PBEsol on HSE06 geometries predicts that Al on Hf's site next to Ti on Hf's site in HfO2 in Pca21 (charge 0, spin 1/2, about C1 symmetry, nucleus: O with 1 Ti at 1.84 Å and 2 Hf at 2.23 to 2.37 Å, 2.76 Å from the atom with the most spin) (remark: a lower, rearranged state exists; the electron may be partly the host's own) has a ¹⁷O Fermi contact term of -4.88 MHz, a ¹⁷O anisotropic HFCC A$_{aniso}$ (A∥ = A$_{iso}$ + 2A_aniso) of -7.57 MHz, a ¹⁷O quadrupolar coupling constant C$_{Q}$ of 1.69 MHz and an atomic spin population (Voronoi partitioning) of 0.048 electrons.